Q: What does r2SCAN give for the (001) surface of MgZn3S4 (I-42m) (ending in half a plane of Zn over 2 S, from the bulk band edges)?
A: The conduction band minimum below the vacuum level is 3.11 eV.